InAlO3 (R3c), (11-20) surface, 10.3 Å film by GGA-PBEsol → average nearest-neighbour interatomic distance 1.913 angstrom, extent of the slab's atomic coordinates along the surface normal 9.548 angstrom, minimum atomic pair distance r_min 1.809 angstrom
HfTiN2 (P-6m2), (11-20) surface, 4.5 Å film by DFT-LDA → average nearest-neighbour interatomic distance 1.991 angstrom, extent of the slab's atomic coordinates along the surface normal 2.934 angstrom, minimum atomic pair distance r_min 1.909 angstrom
(010) TaNbP2 surface (Imm2, orthorhombic), 10.0 Å film by GGA-PBE → average nearest-neighbour interatomic distance 2.481 angstrom, extent of the slab's atomic coordinates along the surface normal 8.496 angstrom, minimum atomic pair distance r_min 2.392 angstrom
Ru2Ir, (0001) surface slab, about 13 Å thick ({111} on the underlying cubic axes), with Fe for the outermost Ru by GGA-PBEsol → average nearest-neighbour interatomic distance 2.600 angstrom, vertical distance between the top and bottom atoms 10.74 angstrom, nearest-neighbour separation between a substitutional atom and the host film 2.590 angstrom
(110) anatase-type ZrO2 surface (I41/amd, tetragonal), 5.7 Å film by GGA-PBEsol → average nearest-neighbour interatomic distance 1.961 angstrom, extent of the slab's atomic coordinates along the surface normal 4.595 angstrom, minimum atomic pair distance r_min 1.939 angstrom
(001) monazite-type PbCrO4 surface, 3.5 Å film by GGA-PBEsol (remark: doubtful) → average nearest-neighbour interatomic distance 1.776 angstrom, extent of the slab's atomic coordinates along the surface normal 3.053 angstrom, minimum atomic pair distance r_min 1.649 angstrom
(100) Mg3F2Br4 surface (I4/mmm, tetragonal), 3.9 Å film by GGA-PBEsol → average nearest-neighbour interatomic distance 2.237 angstrom, extent of the slab's atomic coordinates along the surface normal 3.545 angstrom, minimum atomic pair distance r_min 1.770 angstrom
(110) NiCu2Al surface (F-43m, cubic), 8.1 Å film by GGA-PBEsol → average nearest-neighbour interatomic distance 2.432 angstrom, extent of the slab's atomic coordinates along the surface normal 6.294 angstrom, minimum atomic pair distance r_min 2.398 angstrom
(11-20) CoNiSi4 surface (R-3m, rhombohedral), 5.6 Å film by DFT-LDA → average nearest-neighbour interatomic distance 2.276 angstrom, extent of the slab's atomic coordinates along the surface normal 3.809 angstrom, minimum atomic pair distance r_min 2.257 angstrom
(010) TiVO4 surface (Cmmm, orthorhombic), 9.9 Å film by GGA-PBE → average nearest-neighbour interatomic distance 1.892 angstrom, extent of the slab's atomic coordinates along the surface normal 8.954 angstrom, minimum atomic pair distance r_min 1.796 angstrom
(001) MgGeO2 surface (Pnma, orthorhombic), 15.1 Å film by r2SCAN meta-GGA → average nearest-neighbour interatomic distance 1.895 angstrom, extent of the slab's atomic coordinates along the surface normal 13.75 angstrom, minimum atomic pair distance r_min 1.824 angstrom
(110) β-HgS surface (F-43m, cubic), 18.7 Å film by GGA-PBEsol → average nearest-neighbour interatomic distance 2.508 angstrom, extent of the slab's atomic coordinates along the surface normal 16.97 angstrom, minimum atomic pair distance r_min 2.470 angstrom